* Cd2SiO4 (No. 70), (001) facet, 14.8 Å slab: r2SCAN surface energy σ 1.0 J m-2